compound	symmetry	case	method	remark	result	measured
cadmium metagermanate perovskite	-	-	DFT-PBEsol	-	formation energy per atom -1.45 eV/atom	-
Pd3CuZn (001)	Cmcm, No. 63	6.1 Å thick	DFT (r2SCAN)	-	density of states N(E) averaged over approximately EF ± 0.2 eV 0.504 states/eV per atom	-
Ti5Co3	P4/mmm, No. 123	W_Ti center (site 1 of 3), 1 in every 20 substituted	DFT-PBEsol	doubtful	net spin magnetisation per cell 3.675 Bohr magnetons	-
Ru2Co	P-6m2	(11-20) surface, 7.9 Å film	DFT-PBEsol	-	work function φ 4.49 eV	-
Ta2Ru3 (110)	I4/mmm, No. 139	6.7 Å thick	DFT (r2SCAN)	-	work function φ 4.69 eV	-
BaWO4	C2/c	-	N12-SX	-	calculated max. energy gap near EF 6.596 eV; calculated gap between the highest occupied and lowest unoccupied levels 6.596 eV	-
BaCaPb (101)	P4/nmm, No. 129	13.3 Å thick	rev-vdW-DF2	-	work function φ 3.70 eV	-
HfTi2Se6	P-31m, No. 162	atomically thin sheet, 1-layer slab	HSE06+D3(BJ)	-	calculated energy gap 0.50 eV	-
GeSi6C (11-20)	R3m, No. 160	7.4 Å thick	DFT (r2SCAN)	-	γ_surf 1.36 J m-2	-
Na2ZrGe2O7	P-1, No. 2	-	DFT-PBEsol	-	formation energy per atom -2.23 eV/atom	-
Fe4Co2PtNi	P4/mmm, No. 123	Al_Pt center, 1 in every 4 substituted	PBEsol+DMFT	-	largest local d moment surviving at long times in the paramagnet 1.951 Bohr magnetons; largest instantaneous d-shell magnetic moment 2.451 Bohr magnetons	-
Ti2VSi6	C222, No. 21	-	hybrid DFT (HSE06)	-	density of states N(E) averaged over approximately EF ± 0.2 eV 0.258 states/eV per atom	-
rock-salt YN	Fm-3m	-	DD-RSH-CAM	-	calculated max. energy gap near EF 1.132 eV; calculated gap between the highest occupied and lowest unoccupied levels 1.132 eV	band gap 1.5 eV
CsFe2Se3 (110)	Cmcm, No. 63	7.4 Å thick	HISS	-	largest single-site spin moment (m_max) 3.185 Bohr magnetons	-
BaAl2O4	P6322	Zr substituting for Al, 1 in 12	r2SCAN+D3(BJ)-ATM	-	ΔE_sub 1.80 eV	-
Ge2STe	Cc, No. 9	O_i^{0} center, 32 atoms/cell	hybrid DFT (HSE06)	-	calculated max. energy gap near EF 0.290 eV; calculated gap between the highest occupied and lowest unoccupied levels 0.000 eV	-